Simulation summary

amorphous SiO2 with 4.1 OH per nm², etch step (*O)2SiF2 + HCl(g) + NH3(g) → (*O)SiClF2 + *OH + NH3(g) (HCl breaking the Si-O back bond, with NH3 as the proton's relay; once the site has reacted with 1 HF), at the Si that starts bonded to F at 1.57, F at 1.58, O at 1.60 and O at 1.61 Å, whose 1.61 Å bond breaks, 1.45 nm² cell by r²SCAN+rVV10 (remark: a proton is already shared or passed in the adsorbed state; one patch of a glass that a learned potential made; one site of one small amorphous model; the surface is metastable, as it has a lower form) => zero-point correction to the co-adsorption energy of both molecules before reaction 0.27 eV